At the HSEsol level, MgLaAg$_{2}$Al (space group I$\bar{4}$m2) (with the lattice vectors of MgLaCu$_{2}$Al) (remark: without LO-TO splitting) shows an ω$_{max}$(Γ) of 326 cm⁻¹. According to PET-OMat-S (machine-learned potential), Fe5Ru (space group Cmmm) (remark: without LO-TO splitting) has an ω$_{max}$(Γ) of 292 cm⁻¹. According to r²SCAN, Al$_{3}$InSe$_{4}$ (space group Pm$\bar{3}$m) (remark: without LO-TO splitting) has an ω$_{max}$(Γ) of 180 cm⁻¹. According to PET-OMat-S (machine-learned potential), beta-BaZrF$_{6}$ (biaxial ε$_{∥}$ = -1.5%, (001) plane) (remark: without LO-TO splitting) has an ω$_{max}$(Γ) of 536 cm⁻¹. According to MACE-MPA-0 (machine-learned potential), Nb$_{2}$MoAu$_{2}$ (space group I4/mmm) (remark: without LO-TO splitting) has an ω$_{max}$(Γ) of 173 cm⁻¹. According to r²SCAN, HfZrO$_{4}$ (space group Cmmm) (biaxial ε$_{∥}$ = +1.5%, (100) plane) (remark: without LO-TO splitting) has an ω$_{max}$(Γ) of 775 cm⁻¹. At the r²SCAN level, AgCuF$_{6}$ (space group P312) (sheared by +1.2% between the [11$\bar{2}$0] and [1$\bar{1}$00] axes) (remark: without LO-TO splitting) shows an ω$_{max}$(Γ) of 489 cm⁻¹. According to SG4, YPt (space group Cmcm) (remark: without LO-TO splitting) has an ω$_{max}$(Γ) of 176 cm⁻¹. At the r²SCAN level, fluorite-type PtGa$_{2}$ (+1% [001] uniaxial strain) (remark: without LO-TO splitting) shows an ω$_{max}$(Γ) of 169 cm⁻¹. According to PBEsol, MnPd (space group Cmmm) (remark: not the ground state; without LO-TO splitting) has an ω$_{max}$(Γ) of 243 cm⁻¹. According to r²SCAN, Ni$_{2}$AgCuIn$_{2}$ (space group P3m1) (biaxial ε$_{∥}$ = -3%, (11$\bar{2}$0) plane) (remark: without LO-TO splitting) has an ω$_{max}$(Γ) of 236 cm⁻¹. At the PET-OMat-S (machine-learned potential) level, GaAl$_{4}$P$_{4}$Sb (space group R3m) (remark: without LO-TO splitting) shows an ω$_{max}$(Γ) of 444 cm⁻¹.